Calculated properties

r²SCAN run on monoclinic HfO2 in P21/c, W on Hf's site next to a vacancy of O, on the O site with 4 Hf neighbours at a mean 2.20 Å, net spin 2 μB at charge 0 and 3 μB at charge -1, in a metastable form at charge -1 (remark: from an extrapolated curve; such barriers missed their lab check, and real ones can be far lower) finished: electron capture barrier Eb (classical, CCD, initial charge state q = 0) = 0.09 eV, Marcus-theory energy barrier to electron capture, initial charge 0 = 0.10 eV